Calculations on Mg3HgTe4 in P-43m, #215 with r2SCAN+rVV10 yield a cell volume per atom of 34 A^3/atom.

With r2SCAN+rVV10, we obtain for TiSn5O12 in P2/c, #13 a ΔHf of -2.2 eV per atom.